Q: What does PBE+D3 give for ordered Cd0.25Zn0.75O [P3m1, No. 156] (remark: doubtful: it includes the strain energy of another functional's geometry)?
A: The heat of formation is -1.31 eV atom⁻¹.

Task: estimate the DFT-r2SCAN result for Ge2In2O5 [P-3m1, No. 164] (remark: doubtful: it includes the strain energy of another functional's geometry).
Answer: heat of formation -1.11 eV atom⁻¹

Q: What does DFT-r2SCAN give for orthorhombic KCNS?
A: The heat of formation is -0.58 eV atom⁻¹.
In experiments on it, the formation enthalpy is -48.02 kcal/mol (thiocyanate, single crystal).

Task: estimate the SevenNet-l3i5 (machine-learned potential) result for Hg4CdSeTe4 [I-4, No. 82].
Answer: heat of formation -0.23 eV atom⁻¹